Si(110)/SiO2 system, Si dangling bond (backed by three Si, a centre of the Pb family) near the interface, 0.7 Å into the Si from interface 2, total charge 0, reaction: Si• + HF → Si-F + H
functional: HISS
remark: one path at one site in one model; the released atom ends up bonded, not free; an end point may not be fully relaxed; the path dips below its start; not checked against measurements
energy of reaction (final minus initial state): -0.24 eV

calcium- and silicon-codoped wurtzite AlN, with 8.33% and 8.33% of cation sites occupied, respectively, (0001) film at +3% biaxial strain, one quasi-random Al40Ca4Si4N48 cell, uniform polarization reversal through the layered hexagonal structure
functional: HSE06 on r2SCAN+rVV10 geometries
calculated bandgap energy (at the transition state): 4.22 eV

gaseous ZnH(OH), name: hydrido(hydroxo)zinc
functional: PBE0-D3(BJ)//ωB97X-D3(BJ)
remark: not checked against measurements; the ion is at best metastable
adiabatic electron affinity (AEA): -0.09 eV
VDE (anion): 0.59 eV

single Cu-for-Ni substitution (site depth 0.7 Å) in Ni-terminated δ-Ni2Si(100), axes b < a < c
functional: r2SCAN+rVV10 on rescaled rev-vdW-DF2 geometries
remark: the same calculation in rev-vdW-DF2 missed its lab check on pure metals; the clean slab may be magnetic
substitution energy of Cu for Ni relative to solid Cu and ferromagnetic bulk Ni: 0.39 eV

Si44N62H26 model of a-SiN:H with 20% hydrogen content, one CH4 molecule, at one cell's lowest site, centred 2.1 Å from the nearest atom of the undisturbed glass, closest contact H to H 1.76 Å
functional: PBE0-D3(BJ) on r2SCAN+rVV10 geometries
remark: not checked against measurements; the glass is a bond-switching model
insertion energy (from the gas phase, negative when bound): 0.20 eV

layered hexagonal (held flat) Al0.83Sc0.17N with compensating vacancies on 2.08% of the cation sites and compensating vacancies on 2.08% of the N sites, stress-free, one quasi-random Al39Sc8N47 cell
functional: r²SCAN
remark: not checked against measurements
ΔE vs. wurtzite (B4): 124.3 meV per formula unit

H-terminated Si(100)-(2×1), one H per surface dimer atom, PH3 adsorbed, 1.18 nm² cell
functional: transition-state theory on optB88-vdW//r2SCAN+rVV10
remark: not checked against measurements
log10(k_des/s⁻¹) for molecular desorption at 150 °C: 12.5
log10(k_des/s⁻¹) for molecular desorption at 250 °C: 12.9

SiO2, recoil event initiated on the oxygen sublattice, α-quartz structure, bonded to 2 Si, 180-atom cell at 0 K, kicked along [-0.78 1 -0.22 -0.16], 89° from pointing at a bonded neighbour, on a line that passes 0.8 Å from the O atom 3.5 Å ahead
functional: r2SCAN molecular dynamics
peak kinetic energy of any non-PKA atom (11.9 eV recoil): 2.1 eV
peak kinetic energy of any non-PKA atom (13.1 eV recoil): 0.4 eV
peak kinetic energy of any non-PKA atom (14.3 eV recoil): 1.4 eV

TiN (space group Fm-3m), free-standing 0.85 nm thick (100) film, 4 atomic layers, 300 K, current along [001]
functional: RPBE on rescaled r2SCAN geometries
remark: not checked against measurements
ballistic Landauer conductance per width: 12.1 G₀/nm
Sharvin conductance per unit area: 1.10 ×10¹⁵ S/m²
area-normalized ballistic conductance relative to bulk: 1.00
ratio of electrical conductivity to that of the bulk for a common constant relaxation time: 0.864

aminated monoclinic HfO2(001), with 3.8 bridging NH2 and 3.8 bridging OH per nm², reaction N-H* + SiMe3(NMe2) → N-SiMe3* + HNMe2 (first ligand exchange), 1.06 nm² cell
functional: r2SCAN+rVV10
ZPE(TS) − ZPE(adsorbed state): -0.02 eV
ΔZPE of the transition state relative to the separated reactants: -0.01 eV
ZPE correction to the adsorption energy of the unreacted adsorbed state: 0.01 eV
ΔZPE of reaction (separated reactants → separated products): 0.03 eV

CaAg2 (space group Imma, No. 74), r2SCAN structure, axes a < b < c
functional: LAK + Boltzmann transport with a constant mean free path
remark: the same calculation in r2SCAN missed its lab check
apparent carrier concentration from the magnitude of the mean Hall coefficient at 295 K: 1.50 ×10²² cm⁻³
Hall mobility per nm of mean free path at 295 K: 2.75 cm²/(V s)

amorphous mixed oxide of indium, gallium and zinc in the atomic proportions 4:1:1, O atom (neighbours Ga at 1.96 Å (which has 4 O), Zn at 2.01 Å (4 O), In at 2.05 Å (4 O); 1.81 Å from the defect) at an O vacancy (charge +2; the missing O was bonded to 3 In and 1 Ga; nearest metals Ga at 1.6 Å, In at 2.1 Å, In at 2.5 Å, In at 2.8 Å and In at 3.3 Å), 1 eV broadening, energy scale calibrated to ZnO's measured peak
functional: r2SCAN with half a core hole
remark: not checked against measurements; a learned potential made the glass
O K-edge absorption intensity at the top of peak 1 of 4 (as a cross section): 1.06 Mb
oxygen K-edge photoabsorption cross section at peak 2 of 4: 0.78 Mb
absolute height of the 3rd of 4 oxygen K-edge absorption peaks: 0.56 Mb
maximum cross-section of the 4th of 4 peaks in the O K-edge absorption spectrum: 0.63 Mb

TiSi (space group Pnma), off-center P on Ti's site
functional: r²SCAN
defect relaxation volume (192-site supercell): 5.0 Å3
minimum interatomic distance between the defect atom and Si: 2.28 Å
P defect-atom offset from the site center, Δr: 0.92 Å
Bader charge of the P defect atom: -1.32 e

diamond (C), tellurium on a lattice site, charge -1, 1 unpaired electron, Te relaxed off the site, no free-carrier scattering
functional: PBEsol (partly with r2SCAN force constants) + T-matrix and Boltzmann transport
remark: the same calculation in r2SCAN missed its lab check on dopants that give free carriers; leaves out scattering by the defect's spin or reorientation; rough, as it's largely extrapolated to long waves; from a small supercell, whose images affect the defect strongly
lattice thermal conductivity κ_L (300 K, 1e21 defects/cm³): 85.8 W m-1 K-1

Si_ad on RhAl(110) (mixed Al/Rh termination), 1.3 Si atoms/nm², most stable site
functional: RPBE on rescaled rev-vdW-DF2 geometries
remark: the same calculation in rev-vdW-DF2 missed its lab check on pure metals
adsorption energy (Si taken from solid Si, negative if exothermic): -0.02 eV

adsorbate-free Rh(111), C atom (in C6H5CoO; bonded to O and Co, and to 3 Rh of the surface) of the adsorbed product of the step CoCp(CO)2 → Co(C5H5)(CO)* + CO*, coverage 1.01 per nm²
functional: PBEsol ΔSCF on r2SCAN+rVV10 geometries
remark: not checked against measurements; the product may have lower forms
C 1s core-level shift relative to C bonded to O and Co in gas-phase CoCp(CO)2, after adding the work function of the adsorbate-free surface: -2.08 eV

gas-phase dissociative ionization e⁻ + MoCpCl2 → MoCpCl + Cl⁺ + 2 e⁻
functional: ωB97M-V//ωB97X-D3(BJ)
remark: not checked against measurements
thermochemical threshold E_th(0 K): 16.89 eV

gaseous SiH2(NHMe2), name: (dimethylamine)dihydridosilicon
functional: binary-encounter-Bethe (BEB) theory on Hartree-Fock orbitals with an ωB97M-V threshold
remark: not checked against measurements
total electron impact ionisation cross-section at 50 eV: 12.4 Å²
total electron impact ionisation cross-section at 70 eV: 12.7 Å²
total electron impact ionisation cross-section at 100 eV: 12.0 Å²
total electron impact ionisation cross-section at 200 eV: 9.16 Å²
total electron impact ionisation cross-section at 500 eV: 5.23 Å²
total electron impact ionisation cross-section at 1000 eV: 3.14 Å²

amorphous Si3N4 film surface with NH2 and NH site densities of 4.3 and 4.3 nm⁻², respectively, reaction N-H* + Ru(EtCp)(NC4H4) → N-Ru(EtCp)* + pyrrole (Ru(EtCp)(NC4H4) = (ethylcyclopentadienyl)(pyrrolyl)ruthenium) at a full inhibitor layer of acetic acid (bound by AcOH + NH2* → C2H3O2* + NH3; 4.3 per nm²), less one molecule per cell,, 1.16 nm² cell, gas at 10 Pa
functional: transition-state theory on ωB97M-V//r2SCAN+rVV10
remark: not checked against measurements; its edge-sharing tetrahedra may be unusually reactive; one patch of a glass that a learned potential made; the slab has a lower form; with estimated vibrations
Arrhenius activation energy for reaction from the adsorbed state (250 °C): 2.22 eV
log10 of the first-order rate constant for reaction of the adsorbed species, in s⁻¹, at 250 °C: -9.1
common logarithm of the rate coefficient for the reverse process (per second) at 250 °C: 11.9
E_a,des of the gaseous product at 250 °C (Arrhenius): 1.07 eV
lg(k_des/s⁻¹) for gaseous product desorption, T = 250 °C: 8.3
log10 of the reactive sticking coefficient at 250 °C: -20.1

wz-GaN with a cation-site Gd concentration of 8.33%, (0001) film at +3% biaxial strain, one quasi-random Ga44Gd4N48 cell, uniform polarization reversal through the layered hexagonal structure
functional: DFT-LDA
remark: the same calculation in r2SCAN+rVV10 missed its lab check; real films switch at far lower fields
ideal coercive field from the steepest point of the switching energy profile, forward: 31.0 MV/cm
theoretical intrinsic coercivity from the steepest slope of the polarization-reversal path, backward: 31.0 MV/cm

NiSi2 (space group Fm-3m), free-standing 1.24 nm thick (111) film, 12 atomic layers, both faces Si-terminated and cut 0.78 Å above the next Ni layer
functional: RPBE on rescaled r2SCAN geometries
remark: this method missed its lab check on elements' work functions
work function Φ: 4.50 eV

the gas-phase ion-pair formation e⁻ + Zr(NMe2)(OH)2 → Zr(NMe2)(OH)⁺ + OH⁻ + e⁻
functional: PBE0-D3(BJ)//ωB97X-D3(BJ)
remark: not checked against measurements
thermochemical threshold E_th(0 K): 9.62 eV

Si2CN4 (space group Aea2, No. 41), magnesium replacing silicon
functional: HSE
remark: this charge state isn't settled
nearest-neighbour Mg–N distance, charge state -1: 1.94 Å
Δr(Mg) from the lattice site, q = -1: 0.36 Å
nearest-neighbour Mg–N distance, charge state -2: 1.97 Å
Δr(Mg) from the lattice site, q = -2: 0.27 Å

YF3 surface with (010) orientation, reaction YH2* + F* + SiH4(g) → YH3* + SiH3F(g) at a top Y atom (originally bonded to 8 F), 1.66 nm² cell
functional: RPBE//r2SCAN+rVV10
remark: not checked against measurements
reaction energy of the ligand's uptake: 1.18 eV

adsorbate-free Ru(0001), surface Ru atom (bonded to H and 9 Ru, and to Si of the adsorbate; 0.1 Å above the adsorbate-free surface's top heavy atom) beside reacted SiH(NMe2)3 (split into C6H18N3Si (on Ru) and H (on Ru)), coverage 0.99 per nm²
functional: r2SCAN on r2SCAN+rVV10 geometries
remark: other products may be lower
ground-state q_Bader(Ru): -0.26 e
Bader charge on Ru in the core-hole state, including the charge of the hole: -0.54 e

Cl⁺ fragment ion production via e⁻ + HfCl(OH)2 → Hf(OH)2 + Cl⁺ + 2e⁻ in the gas phase
functional: CCSD(T)//ωB97X-D3(BJ)
remark: not checked against measurements
thermochemical threshold E_th(0 K): 17.88 eV

CH2NC(CH3)NCH(a) → CHNC(CH3)NCH(a) + H(a) on CoAl(110)-Al/Co
functional: harmonic transition-state theory on rev-vdW-DF2
remark: this method missed its lab check on barriers
log₁₀ of the forward rate constant k_f (s⁻¹) at 200 °C: 11.4
log₁₀ of the forward rate constant k_f (s⁻¹) at 300 °C: 11.7
log₁₀ of the forward rate constant k_f (s⁻¹) at 400 °C: 12.0
common logarithm of the rate constant of the back reaction in s⁻¹ per site, at 300 °C and unit coverages: 7.3

α-PbO2-type TiO2 with 1 Gd for Ti and 1 F for O in 8 formula units, lowest arrangement found, stress-free
functional: r2SCAN+rVV10
remark: this method missed its lab check; the α-PbO2-type cell is partly reconstructed; these methods wrongly put other TiO2 phases below rutile; the α-PbO2-type cell's phonons weren't tested
energy difference ΔE relative to the rutile structure: -58.0 meV per formula unit

bare, unpassivated (110) NiAl, surface Ni atom (bonded to 6 Al and 3 Ni, and to N of the adsorbate; 0.1 Å below the adsorbate-free surface's top heavy atom; one of 2 alike) beside adsorbed atomic N, coverage 1.08 per nm²
functional: PBEsol ΔSCF on r2SCAN+rVV10 geometries
remark: its lab check passed, but had no case like this; a bond of the surface opens
nickel 2p3/2 electron binding energy below the Fermi level after calibration against a single experimental peak: 852.67 eV
nickel 2p3/2 core-electron binding energy shift (ΔCEBE) from the same level in the substrate: -0.20 eV

reaction of [Cu(H2O)6]²⁺ with C4H2O4²⁻ in water to give [Cu(C4H2O4)(H2O)3] and 3 H2O, ligand, in any protonation state: maleate
functional: r2SCAN-D4/SMD//B3LYP-D4 with no outer waters
remark: the same calculation in ωB97M-V/SMD missed its lab check; the method's mean absolute error on like measurements is 8.8 log units
log stability constant (log₁₀ K) at 25 °C: 18.1

amorphous InGaZnO4, reaction In-O + H2O → In-OH + H-O of one molecule with one In-O bond, at one 2.19 Å bond picked as typical, with the attacked In bonded to 6 O, and the leaving O to 4 In at angles of 108°, 112° and 139° to the bond
functional: r2SCAN+rVV10
remark: a learned potential made the glass; other bonds change too
zero-point energy correction to the pre-reaction complex energy (relative to the free gas and the empty glass): 0.10 eV

gas-phase reaction [ZnPh2]2 → 2 ZnPh2
functional: a collision-limit estimate on ωB97M-V//PBE0-D3(BJ)
remark: not checked against measurements; the dimer is a loose pair
upper-bound log10 k(p→∞) at 200 °C, with k in s⁻¹: 13.0